DFT results

crystal, system, functional, result
Si(110) with a monolayer of H (one on each outermost Si atom), "etch step (*Si)(*SiH)2SiH + MeOH(g) → (*Si)(*SiH)2Si(OCH3) + H2(g) (MeOH replacing H), lateral cell size: 1.25 nm²", r2SCAN+rVV10, "change in surface-normal dipole per cell at the TS vs. the pre-reaction surface (outward positive) 0.39 e Å; Hirshfeld partial charge on the reacting silicon in the transition state 0.13 e; Hirshfeld partial charge on the reacting oxygen in the transition state -0.13 e; change in perpendicular dipole moment per cell from the starting surface to the end of the step (positive towards the vacuum, any evolved gas removed) 0.17 e Å"
α-cristobalite SiO2(101) surface with 4.9 single silanols/nm², "etch step (*O)3Zr(OH) + HF(g) + H2O(g) → (*O)3ZrF + H2O(g) + H2O(g) (HF replacing OH, with H2O as the proton's relay; Zr in place of the reacting Si atom), lateral cell size: 1.63 nm²", r2SCAN+rVV10, "change in perpendicular dipole moment per cell from the starting surface to the end of the step (positive towards the vacuum, any evolved gas removed) -0.02 e Å"